PBE0-D3(BJ)//ωB97X-D3(BJ) run on gas-phase dissociative ionization e⁻ + MoMeF3 → MoF3 + CH3⁺ + 2 e⁻ (remark: not checked against measurements) finished: E_th (thermochemical, 0 K) = 12.25 eV